r²SCAN gives Au$_{6}$Cd$_{12}$Hg$_{2}$Pd$_{5}$Rh$_{2}$ (C2/m, No. 12) an enthalpy of formation of -0.28 eV per atom.
r²SCAN gives Hf9Mo4P (P63/mmc) a cell volume per atom of 19.7 Å3/atom.